Simulation summary

crystal	system	method	remark	result
bare Mo(110) slab	surface Mo atom (bonded to 10 Mo, and to Ti of the adsorbate; 0.1 Å below the adsorbate-free surface's top heavy atom) beside intact adsorbed TiF4, coverage 0.89 per nm²	PBEsol ΔSCF on r2SCAN+rVV10 geometries	its lab check passed, but had no case like this	core-level Mo 3d5/2 binding energy (from the Fermi level, calibrated to one measured line) 227.43 eV; core-level Mo 3d5/2 binding-energy shift (relative to the substrate's own line) -0.47 eV
bare Cu(111)	Mo atom (in F5Mo; bonded to 5 F, and to Cu of the surface) of the adsorbed product of the step MoF6 → MoF5* + F*, coverage 1.14 per nm²	r2SCAN ΔSCF on r2SCAN+rVV10 geometries	its lab check passed, but had no case like this; may be in another magnetic state; its calibration, in a metal, may not carry over; the product may have lower forms; less sure for a transition metal in a compound	core-level Mo 3d5/2 binding energy (from the Fermi level, calibrated to one measured line) 228.87 eV
fluorinated anatase TiO<sub>2</sub>(101) bearing F at 5.2 terminal and 5.2 bridging sites per nm²	Mo atom (in Cl2MoO2; bonded to 2 O and 2 Cl, and to 2 F of the surface) of reacted MoO2Cl2 (turned into Cl2FMoO2 (with F from the slab, on F and Ti)), coverage 0.86 per nm²	r2SCAN ΔSCF on r2SCAN+rVV10 geometries	its lab check passed, but had no case like this; its calibration, in a metal, may not carry over; other products may be lower; less sure, as electrons probably drifted into a level that the hole pulls down; functionals disagree widely; less sure for a transition metal in a compound	core-level Mo 3d5/2 binding energy (from the vacuum level of the adsorbate-free surface, calibrated to one measured line) 239.94 eV
AlN(10-10), with one F on each top Al and one H on each top N	Mo atom (bonded to 2 O and 2 Cl, and to 2 F of the surface) of intact adsorbed MoO2Cl2, coverage 1.08 per nm²	r2SCAN ΔSCF on r2SCAN+rVV10 geometries	its lab check passed, but had no case like this; its calibration, in a metal, may not carry over; functionals disagree widely; less sure for a transition metal in a compound	core-level Mo 3d5/2 binding energy (from the vacuum level of the adsorbate-free surface, calibrated to one measured line) 238.54 eV